Simulation summary

r2SCAN predicts that K2PbP3 in R-3m, rhombohedral has a density of 4.351 g/cm3, a nearest-neighbor distance averaged over all atoms of 3.081 Å, a cell length a of 5.826 Å, a c-axis lattice parameter of 14.73 Å, an average distance between Pb and its 6 nearest neighbours of 2.976 Å and an average distance between P and its 6 nearest neighbours of 2.934 Å.
PBE predicts that NiPt3Pd2Au2 in Fmm2, orthorhombic has a density of 16.57 g/cm3, a nearest-neighbor distance averaged over all atoms of 2.739 Å, a cell length a of 5.535 Å, a b-axis length of 9.395 Å, a c-axis lattice parameter of 9.638 Å and an average distance between Pt and its 12 nearest neighbours of 2.813 Å.
PBE predicts that ordered AlAs0.4P0.2Sb0.4 in C2, monoclinic has a density of 3.659 g/cm3, a nearest-neighbor distance averaged over all atoms of 2.485 Å, a cell length a of 13.10 Å, a b-axis length of 5.882 Å, a c-axis lattice parameter of 9.275 Å and a cell angle beta (conventional cell) of 134.8 °.
rVV10 gives ordered Sn0.75Ge0.25O in I4mm, tetragonal a density of 5.732 g/cm3, a nearest-neighbor distance averaged over all atoms of 2.174 Å, a cell length a of 5.415 Å, a c-axis lattice parameter of 9.737 Å, an average distance between Sn and its 4 nearest neighbours of 2.263 Å and an average distance between Ge and its 4 nearest neighbours of 2.121 Å.
PBE gives In3GaO6 in R3 a density of 6.849 g/cm3, a nearest-neighbor distance averaged over all atoms of 2.074 Å, a cell length a of 5.449 Å, a c-axis lattice parameter of 14.43 Å, an average distance between Ga and its 6 nearest neighbours of 2.053 Å and an average distance between In and its 6 nearest neighbours of 2.217 Å.
PBE gives PdPt5Ga2 in I4/mmm, tetragonal a density of 16.61 g/cm3, a nearest-neighbor distance averaged over all atoms of 2.782 Å, a cell length a of 5.577 Å, a c-axis lattice parameter of 7.852 Å, an average distance between Pt and its 12 nearest neighbours of 2.784 Å and an average distance between Pd and its 12 nearest neighbours of 2.784 Å.
PBEsol predicts that ordered TlBr0.25Cl0.75 in Pm-3m, cubic has a density of 6.402 g/cm3, a nearest-neighbor distance averaged over all atoms of 3.193 Å, a cell length a of 6.386 Å, an average distance between Br and its 6 nearest neighbours of 3.193 Å and an average distance between Cl and its 6 nearest neighbours of 3.193 Å.
PBEsol predicts that ordered Sn0.25Si0.5Ge0.25 in P3m1, trigonal has a density of 4.261 g/cm3, a nearest-neighbor distance averaged over all atoms of 2.461 Å, a cell length a of 4.067 Å, a c-axis lattice parameter of 6.734 Å, an average distance between Si and its 4 nearest neighbours of 2.504 Å and an average distance between Ge and its 4 nearest neighbours of 2.455 Å.
PBE predicts that ordered Si0.25Ge0.75O2 in P3m1, trigonal has a density of 2.551 g/cm3, a nearest-neighbor distance averaged over all atoms of 1.682 Å, a cell length a of 5.557 Å, a c-axis lattice parameter of 9.101 Å, an average distance between Si and its 4 nearest neighbours of 1.628 Å and an average distance between Ge and its 4 nearest neighbours of 1.729 Å.
r2SCAN predicts that TiWTa2Ge4Si4 in C222, orthorhombic has a density of 9.174 g/cm3, a nearest-neighbor distance averaged over all atoms of 2.550 Å, a cell length a of 8.646 Å, a b-axis length of 8.654 Å, a c-axis lattice parameter of 4.822 Å and an average distance between Ti and its 14 nearest neighbours of 2.888 Å.
PBE+D3(BJ) predicts that Cd3Br5Cl in Cm has a density of 4.996 g/cm3, a nearest-neighbor distance averaged over all atoms of 2.739 Å, a cell length a of 6.882 Å, a b-axis length of 11.92 Å, a c-axis lattice parameter of 6.665 Å and a cell angle beta (conventional cell) of 110.1 °.
LDA predicts that Lu2Fe3NiB4C2 in C222, orthorhombic has a density of 8.801 g/cm3, a nearest-neighbor distance averaged over all atoms of 1.826 Å, a cell length a of 4.769 Å, a b-axis length of 10.67 Å, a c-axis lattice parameter of 4.771 Å and an average distance between Ni and its 4 nearest neighbours of 2.059 Å.